compound	symmetry	case	theory	remark	result
Si–Ge bond scission in SiH2(OH)-GeH3, a molecular model of SiGe, via acidic hydrolysis with H3O⁺ in water	-	explicit solvation by 3 extra waters, 1 molar etchant, direct channel, not via an adduct	ωB97M-V/C-PCM//B3LYP-D4	this method missed its lab check; probably too high, as the hydronium must stay beside the bond	relative Gibbs energy of the pre-reactive complex (25 °C, separated reactants as zero) 37.7 kJ mol⁻¹; free energy of activation for the first step (Si–O bond formation with Si–Ge bond scission and H transfer) measured from the separated reactants at 25 °C 148.0 kJ mol⁻¹; relative free energy of the post-cleavage intermediate carrying a new group on its center (25 °C, sum of isolated reactants set to zero) 131.6 kJ mol⁻¹; Gibbs energy ΔG of the post-reactive complex relative to the reactants at infinite separation (25 °C) -39.7 kJ mol⁻¹
SiF2I2(ads) → SiFI2(ads) + F(ads) on HfSi(210) (Si termination, b < c < a setting)	-	-	harmonic transition-state theory on rev-vdW-DF2	this method missed its lab check on barriers; an adsorbate has partly split; it probably has a faster way to split	log10 of the forward rate coefficient in s⁻¹ at 200 °C 3.7; log10 of the forward rate coefficient in s⁻¹ at 300 °C 5.4; log10 of the forward rate coefficient in s⁻¹ at 400 °C 6.5
adsorbate-free Ge(100) with buckled Ge-Ge dimers in a p(2×2) arrangement	-	F atom (bonded to Ge of the surface; F-surface Ge 1.77 Å) of reacted SF4 (split into F2S (on Ge) and 2 × F (on Ge)), areal coverage of 0.78 per square nanometer	HSE06 ΔSCF on r2SCAN+rVV10 geometries	its lab check passed, but had no case like this; other products may be lower	EB(F 1s) (adsorbate-free surface E_vac = 0, calibrated to one experimental line) 688.39 eV
decomposition of surface-bound CH3CHC to surface-bound CH2CHC and hydrogen adatom on Rh(100)	-	-	r2SCAN+rVV10//rev-vdW-DF2	the same calculation in rev-vdW-DF2 missed its lab check	activation energy (Ea) relative to the adsorbed reactant state 0.47 eV
MoS2	-	recoiling S atom, 2H polytype, bonded to 3 Mo, 150-atom cell at 0 K, at r2SCAN+rVV10's lattice, kicked along [-1 0.24 0.76 0.03], 38° from pointing at a bonded neighbour, on a line that passes 0.9 Å from the S atom 3.0 Å ahead, one trajectory after a recoil of 18.8 eV	r2SCAN molecular dynamics	-	t(E_pot,max) 67.2 fs; distance of the primary knock-on atom (PKA) from its initial position when the potential energy is highest 3.62 Å; d_min(Mo–Mo) reached in the cell 2.72 Å; minimum Mo–S distance reached in the cell 1.78 Å; d_min(S–S) reached in the cell 1.64 Å
antipolar Pbca phase of Hf0.25Zr0.75O2 with Y substituted on 6.25% of the cation sites and 1.56% of the O sites vacant for charge compensation	-	fully relaxed Zr23Hf7Y2O63 supercell, one special quasi-random structure	DFT (r2SCAN)	-	short lattice constant of the pseudocubic cell 5.053 Å; intermediate axis length of the pseudocubic unit cell 5.118 Å; longest cell edge in the pseudocubic setting 5.272 Å
gaseous As(O)H2	-	name: dihydridooxoarsenic	binary-encounter-Bethe (BEB) theory on G0W0 levels//ωB97X-D3(BJ)	not checked against measurements	total electron impact ionisation cross-section at 12 eV 0.212 Å²; total electron impact ionisation cross-section at 15 eV 0.896 Å²; total electron impact ionisation cross-section at 20 eV 2.31 Å²; total electron impact ionisation cross-section at 30 eV 4.28 Å²; total electron impact ionisation cross-section at 50 eV 5.85 Å²; total electron impact ionisation cross-section at 70 eV 6.17 Å²
2H-MoSe2	#194	Er_{Mo} defect, chemical potentials referenced to the elemental phases	r2SCAN+rVV10 with HSE06 band edges	the guest's 4f shell is frozen; not checked against measurements	formation energy for EF in the middle of the band gap -0.26 eV; most stable charge state with the Fermi level at midgap -1 e
H/Si(110) (H-capped everywhere but the reacting site)	-	loss peak (mostly the Si-H stretch of SiH2 bonded to Cl and Si) in the infrared difference spectrum (after less before, reacting groups only, field normal to the surface, 20 cm-1 line width) of the step SiH2Cl* → SiH* + HCl(g) (at two bonded surface atoms (Si-SiH2Cl and Si-H)), 1.3 nm² surface cell	r2SCAN+rVV10	not checked against measurements; the product may have lower forms	magnitude of the negative IR difference peak per cell, as the intensity of one line of equal height 3.1 km/mol
reaction Al(dmap)Cl2* → Al(dmap)Cl* + Cl* on Al-terminated Ni2Al3(10-11)	-	dmap: 1-dimethylamino-2-propoxide	RPBE//rev-vdW-DF2	this method puts whole depositions too far uphill	ΔE of reaction with adsorbates at infinite separation -0.52 eV
reaction Ir(cod)(Cp)* → Ir(cyclo[CCHCHCHCH])(cod)* + H* on Ir(211) precovered with 7.7 CO per nm²	-	1.82 nm² cell, cod: 1,5-cyclooctadiene	harmonic transition-state theory on optB88-vdW//rev-vdW-DF2	the same calculation in rev-vdW-DF2 missed its lab check on clean surfaces' barriers; the saddle has no imaginary mode on a rigid slab; the barrier may be too low, as DFT didn't follow the whole path; any barrier to entering the layer is left out; may be too fast, as any rise to the separated fragments isn't counted	log10(sr) at 300 °C, with sr the reactive sticking coefficient without blocking by the layer 0.0
SiO2 on the polar faces of 4H-SiC	-	Si vacancy with added 2 H (charge -2; 3.4 Å into the 4H-SiC from the interface at the Si face (0001) of 4H-SiC; nearest its centre are H at 0.8 Å, H at 0.8 Å and C at 1.9 Å) in a stack	PBEsol on HSE06 geometries	atoms' shifts narrowly missed their lab check; one small model of the interface	defect-induced ΔEB(C 1s) (initial state, averaged over 2 atoms 1.9 Å from the defect center) -1.23 eV; initial-state C 1s binding energy shift due to the defect, for a single atom 2.2 Å from the defect centre -2.23 eV; initial-state C 1s binding energy shift due to the defect, for a single atom 2.4 Å from the defect centre -2.47 eV; change in Si 2p binding energy on introducing the defect (initial-state model, single atom, lower in value of 2 kinds of site 2.9 Å from the defect centre) -0.86 eV; change in Si 2p binding energy on introducing the defect (initial-state model, 3-atom average for the higher-valued of 2 kinds of site 2.9 Å from the defect centre) -0.79 eV; initial-state C 1s binding energy shift due to the defect, for a single atom 3.0 Å from the defect centre -0.73 eV
A-La2O3	-	Zr_{La}–Va_{O} complex, charge 0, spin 1/2, on the O site with 4 La at a mean 2.39 Å, about Cs symmetry, nucleus: Zr with 4 O at 2.06 to 2.24 Å, part of the defect and with the most spin	r2SCAN on HSE06 geometries	not checked against measurements; this charge is never the stable one	⁹¹Zr quadrupole coupling constant CQ -79.6 MHz
InSb (F-43m) with N on 1.56% of the Sb sites (2.3×10²⁰ cm⁻³)	-	periodic array of neutral dopants, at the undoped r2SCAN+rVV10 lattice, no spin-orbit coupling	TASK on r2SCAN geometries	not checked against measurements	dopant-induced VB edge shift (host-core reference) -0.020 eV; unfolded spectral weight of the valence band maximum 96 %; N character at the top of the valence band 0.4 %; shift of the conduction band minimum on doping, referenced to the host atomic cores -0.423 eV; CBM spectral weight 59 %; N character at the bottom of the conduction band 3.7 %
wurtzite AlN	P63mc	B on Al's site next to Sc on Al's site, charge -1, spin 1/2, about C1 symmetry, nucleus: Al with 4 N at 1.82 to 1.90 Å, 3.25 Å from the atom with the most spin	PBEsol on HSE06 geometries	-	²⁷Al quadrupolar coupling constant -3.88 MHz; ∫(ρ↑ − ρ↓) dV over the atom's Voronoi cell 0.012 electrons
TiN(001)/a-Al2O3/TiN(001) stack with 5.2 excess O nm⁻² and an interstitial H	-	embedded 3.2 Å in the electrode at interface 1, 8.6×10¹³ cm⁻²	DFT (PBEsol)	one site in one model	qB(H), the net Bader charge -0.33 e
a-SiO2 (4.1 OH/nm²)	-	band of the O-H stretch of hydrogen-bonded OH bonded to Si (the 3rd highest in wavenumber of 3 such; one mode per cell) at the reacting site before the step O-H* + (O)2Hf(NEtMe)2* → (O)3Hf(NEtMe)* + HNEtMe (earlier: Hf(NEtMe)4 binds at O-H and loses NEtMe as HNEtMe, then the grafted group loses NEtMe as HNEtMe to another O-H), 1.5 nm² surface cell	r2SCAN+rVV10	such values missed their lab check in r2SCAN+rVV10; one small patch, and a learned potential made the glass	harmonic normal-mode frequency 3427 cm^-1; harmonic frequency with H replaced by D 2497 cm^-1
gas-phase dissociative ionization e⁻ + TaO(OH)(OtBu)2 → Ta(OH)(OtBu)2 + O⁺ + 2 e⁻	-	-	ωB97M-V//ωB97X-D3(BJ)	not checked against measurements	thermochemical threshold at 0 K 21.64 eV
gold in place of an zirconium atom in amorphous Zr41Si11N48	-	site-averaged	DFT (r2SCAN)	not checked against measurements; a learned potential made the glass	formation energy of the substitutional atom, bulk Au and Zr references 3.72 eV
one Sb interstitial in phosphorus-doped silica glass with one P per eight Si	-	charge state -1, EF at midgap, averaged over the lowest-energy site of each cell	r2SCAN+rVV10 on r2SCAN geometries	not checked against measurements; the glass is a bond-switching model	dissolution energy relative to bulk Sb 3.59 eV; solution energy relative to an isolated Sb atom 0.80 eV
rhombohedral BaTiO3	-	Nb_{Ti} defect	r2SCAN with HSE06 band edges + a polaron self-interaction correction	less sure for a partly filled d or f shell; the host's gap is unsure; this method missed its lab check	ε(+1/0) − Ev 3.52 eV; Ec − ε(+1/0) 0.44 eV
reactant complex of the gas-phase ligand exchange Rh(EtCp)(cod) + Al(CH3)3 → Rh(CH3)(cod) + Al(EtCp)(CH3)2	-	singlet; cod: 1,5-cyclooctadiene	r2SCAN-D4//ωB97X-D3(BJ)	not checked against measurements	298 K enthalpy referenced to the isolated reactants -43.6 kJ mol⁻¹
nitrogen on the oxygen site near the interface of a-Al2O3 on a-InGa3Zn2O8	-	within non-crystalline InGa3Zn2O8, 6.3 Å from interface no. 1	DFT (r2SCAN)	one site in one model; shallow levels aren't counted; includes a wider rearrangement of the stack; a more oxidized form may be more stable	stable charge state at the VBM of amorphous InGa3Zn2O8 5 e; most stable charge state when EF lies at the CBM of a-InGa3Zn2O8 4 e
non-crystalline In-Ga oxide of metal composition In:Ga = 1:1	-	In atom (bonded to 6 O at 2.13 to 2.36 Å), undefected host, quenched structure no. 7	LAK on r2SCAN geometries	such values missed their lab check, which had only other elements; a learned potential made the glass	¹¹⁵In NMR quadrupolar coupling parameter C_Q -189 MHz